Simulation summary

| Crystal | Case | Method | Remark | Total energy difference with respect to the wurtzite-phase film [meV per formula unit] |
|---|---|---|---|---|
| h-BN-like ZnO with 16.7% Mg substitution on the cation sublattice, layers constrained to be planar | epitaxially strained to the (0001) plane of the wurtzite phase at +2% biaxial strain, single Zn40Mg8O48 SQS | HSE06 on r2SCAN+rVV10 geometries | not checked against measurements | 163.9 |
| layered hexagonal (held flat) GaN with B on 16.7% of the cation sites | clamped to the wurtzite phase's (0001) plane at -3% biaxial strain, one quasi-random Ga40B8N48 cell | PBEsol | not checked against measurements | 448.7 |
| Mg-Ta co-doped h-BN-like AlN (16.7% Mg, 8.33% Ta of cation sites), constrained to be planar | epitaxially strained to the (0001) plane of the wurtzite phase at +3% biaxial strain, single Al36Mg8Ta4N48 SQS | r2SCAN+rVV10 | not checked against measurements | 120.7 |
| layered hexagonal (held flat) Al0.67Sc0.33N with La on 16.7% of the cation sites | clamped to the wurtzite phase's (0001) plane at -3% biaxial strain, one quasi-random Al24Sc16La8N48 cell | r2SCAN+rVV10 | not checked against measurements | 372.0 |
| h-BN-like AlN with 8.33% Gd substitution on the cation sublattice, layers constrained to be planar | epitaxially strained to the (0001) plane of the wurtzite phase at -1% biaxial strain, single Al44Gd4N48 SQS | LDA | not checked against measurements | 472.1 |
| h-BN-like AlN with 16.7% Y substitution on the cation sublattice, layers constrained to be planar | epitaxially strained to the (0001) plane of the wurtzite phase at -2% biaxial strain, single Al40Y8N48 SQS | LDA | not checked against measurements | 509.9 |
| layered hexagonal (held flat) AlN with Lu on 8.33% of the cation sites | clamped to the wurtzite phase's (0001) plane at -3% biaxial strain, one quasi-random Al44Lu4N48 cell | LDA | not checked against measurements | 638.6 |
| h-BN-like Al0.67Sc0.33N with 8.33% La substitution on the cation sublattice, layers constrained to be planar | epitaxially strained to the (0001) plane of the wurtzite phase at +2% biaxial strain, single Al28Sc16La4N48 SQS | PBEsol | not checked against measurements | 155.2 |
| h-BN-like AlN with 8.33% B substitution on the cation sublattice, layers constrained to be planar | epitaxially strained to the (0001) plane of the wurtzite phase at -1% biaxial strain, single Al44B4N48 SQS | LDA | not checked against measurements | 451.2 |
| h-BN-like AlN with 8.33% Sc substitution on the cation sublattice, layers constrained to be planar | epitaxially strained to the (0001) plane of the wurtzite phase at +1% biaxial strain, single Al44Sc4N48 SQS | LDA | not checked against measurements | 267.4 |
| h-BN-like GaN with 33.3% In substitution on the cation sublattice, layers constrained to be planar | epitaxially strained to the (0001) plane of the wurtzite phase at -2% biaxial strain, single Ga32In16N48 SQS | r2SCAN+rVV10 | not checked against measurements | 610.6 |
| h-BN-like GaN with 33.3% La substitution on the cation sublattice, layers constrained to be planar | epitaxially strained to the (0001) plane of the wurtzite phase at +2% biaxial strain, single Ga32La16N48 SQS | r2SCAN | not checked against measurements | 275.9 |
| layered hexagonal (held flat) GaN with B on 8.33% of the cation sites | clamped to the wurtzite phase's (0001) plane at +3% biaxial strain, one quasi-random Ga44B4N48 cell | r2SCAN | not checked against measurements | 381.5 |
| layered hexagonal (held flat) Al0.67Sc0.33N with Y on 8.33% of the cation sites | clamped to the wurtzite phase's (0001) plane at -1% biaxial strain, one quasi-random Al28Sc16Y4N48 cell | PBEsol | not checked against measurements | 241.2 |
| h-BN-like GaN with 25% Sc substitution on the cation sublattice, layers constrained to be planar | epitaxially strained to the (0001) plane of the wurtzite phase at +2% biaxial strain, single Ga36Sc12N48 SQS | r2SCAN | not checked against measurements | 288.4 |
| h-BN-like GaN with 4.17% B substitution on the cation sublattice, layers constrained to be planar | epitaxially strained to the (0001) plane of the wurtzite phase at -1% biaxial strain, single Ga46B2N48 SQS | PBEsol | not checked against measurements | 560.2 |
| h-BN-like GaN with 8.33% La substitution on the cation sublattice, layers constrained to be planar | epitaxially strained to the (0001) plane of the wurtzite phase at -2% biaxial strain, single Ga44La4N48 SQS | HSE06 on r2SCAN+rVV10 geometries | not checked against measurements | 533.0 |
| h-BN-like GaN with 16.7% Y substitution on the cation sublattice, layers constrained to be planar | epitaxially strained to the (0001) plane of the wurtzite phase at -1% biaxial strain, single Ga40Y8N48 SQS | LDA | not checked against measurements | 489.1 |
| h-BN-like Al0.67Sc0.33N with 8.33% Ga substitution on the cation sublattice, layers constrained to be planar | epitaxially strained to the (0001) plane of the wurtzite phase at 0% biaxial strain, single Al28Sc16Ga4N48 SQS | PBEsol | not checked against measurements | 205.7 |
| h-BN-like GaN with 16.7% Sc substitution on the cation sublattice, layers constrained to be planar | epitaxially strained to the (0001) plane of the wurtzite phase at -2% biaxial strain, single Ga40Sc8N48 SQS | r2SCAN | not checked against measurements | 550.9 |
| h-BN-like GaN with 8.33% Lu substitution on the cation sublattice, layers constrained to be planar | epitaxially strained to the (0001) plane of the wurtzite phase at +3% biaxial strain, single Ga44Lu4N48 SQS | HSE06 on r2SCAN+rVV10 geometries | not checked against measurements | 386.2 |
| layered hexagonal (held flat) Al0.75Sc0.25N with La on 8.33% of the cation sites | clamped to the wurtzite phase's (0001) plane at 0% biaxial strain, one quasi-random Al32Sc12La4N48 cell | r2SCAN | not checked against measurements | 346.2 |
| h-BN-like GaN with 50% Sc substitution on the cation sublattice, layers constrained to be planar | epitaxially strained to the (0001) plane of the wurtzite phase at -3% biaxial strain, single Ga24Sc24N48 SQS | LDA | not checked against measurements | 336.0 |
| layered hexagonal (held flat) Al0.75Sc0.25N with Y on 16.7% of the cation sites | clamped to the wurtzite phase's (0001) plane at 0% biaxial strain, one quasi-random Al28Sc12Y8N48 cell | r2SCAN | not checked against measurements | 246.4 |
| layered h-GaN (constrained to planar sheets) | in-plane lattice fixed to that of wurtzite (0001) at -3% biaxial strain | PBEsol | not checked against measurements | 677.0 |
| h-BN-like AlN with 16.7% In substitution on the cation sublattice, layers constrained to be planar | epitaxially strained to the (0001) plane of the wurtzite phase at -1% biaxial strain, single Al40In8N48 SQS | r2SCAN+rVV10 | not checked against measurements | 585.5 |
| h-BN-like GaN with 33.3% Y substitution on the cation sublattice, layers constrained to be planar | epitaxially strained to the (0001) plane of the wurtzite phase at -3% biaxial strain, single Ga32Y16N48 SQS | r2SCAN+rVV10 | not checked against measurements | 418.4 |
| h-BN-like GaN with 41.7% Sc substitution on the cation sublattice, layers constrained to be planar | epitaxially strained to the (0001) plane of the wurtzite phase at +1% biaxial strain, single Ga28Sc20N48 SQS | LDA | not checked against measurements | 186.8 |
| h-BN-like ZnO with 50% Mg substitution on the cation sublattice, layers constrained to be planar | epitaxially strained to the (0001) plane of the wurtzite phase at -1% biaxial strain, single Zn24Mg24O48 SQS | HSE06 on r2SCAN+rVV10 geometries | not checked against measurements | 267.7 |
| layered h-AlN (constrained to planar sheets) | in-plane lattice fixed to that of wurtzite (0001) at -3% biaxial strain | r2SCAN+rVV10 | not checked against measurements | 707.7 |
| h-BN-like Al0.75Sc0.25N with 16.7% La substitution on the cation sublattice, layers constrained to be planar | epitaxially strained to the (0001) plane of the wurtzite phase at -2% biaxial strain, single Al28Sc12La8N48 SQS | HSE06 on r2SCAN+rVV10 geometries | not checked against measurements | 379.7 |
| h-BN-like GaN with 16.7% La substitution on the cation sublattice, layers constrained to be planar | epitaxially strained to the (0001) plane of the wurtzite phase at +1% biaxial strain, single Ga40La8N48 SQS | r2SCAN | not checked against measurements | 412.0 |